Calculated properties

Na8TbPaMo8O32 (I-4, no. 82), (301) surface plane; r²SCAN (remark: perhaps lowered by a distortion); surface formation energy 0.49 J/m2
D022 HfAl3 (I4/mmm), (213) surface; r²SCAN; surface formation energy 1.80 J/m2
HfMoGe (Pnma, no. 62), (112) surface plane; r²SCAN; surface formation energy 2.15 J/m2
CrB-type TaB, (010) surface plane; r²SCAN; surface formation energy 3.39 J/m2
RuIr3 (I4/mmm, no. 139), (112) surface plane; r²SCAN; surface formation energy 2.60 J/m2
Nb6RuPd (Pm-3), (210) surface; r²SCAN; surface formation energy 2.60 J/m2
Ho3ScO6 (R-3, no. 148), (21-31) surface plane; r²SCAN; surface formation energy 1.44 J/m2
Mg4Ga8TiSn3N16 (I-4m2, no. 119), (102) surface plane; r²SCAN (remark: may be polar); surface formation energy 2.33 J/m2